Within MACE-MPA-0 (machine-learned potential), ordered Zr0.25Ti0.75Si0.5Ge0.5 (Pm, No. 6) (-0.8% (010) biaxial strain) is found to have an elastic strain energy of 1.804 meV atom⁻¹ and a mean in-plane stress σ∥ (positive = tensile) of -2.263 GPa.